Simulation summary

Compound	Symmetry	Case	Functional	Remark	Surface formation energy [J/m2]
tetragonal intermetallic MnFe₂Ni (100)	I4/mmm, tetragonal	d_slab = 3.5 Å	hybrid DFT (HSE06)	doubtful: it includes the strain energy of another functional's geometry	1.07